{"formula": "Mn2S4Sn", "sg": "Cmmm", "case": "(110) face, terminated by a half layer of MnSn over 2 S", "xc": "r2SCAN", "surface formation energy [J m⁻²]": 0.82}